When nitrogen at the oxygen position in trigonal lithium metaniobate is calculated with DD-RSH-CAM, the nearest-neighbour N–O distance, charge state +5 is 1.22 Å, the nitrogen displacement from the lattice site in the +5 charge state is 1.53 Å, the nearest-neighbour N–O distance, charge state +4 is 1.32 Å, the nitrogen displacement from the lattice site in the +4 charge state is 1.57 Å, the nearest-neighbour N–Nb distance, charge state -1 is 1.81 Å and the nitrogen displacement from the lattice site in the -1 charge state is 0.05 Å.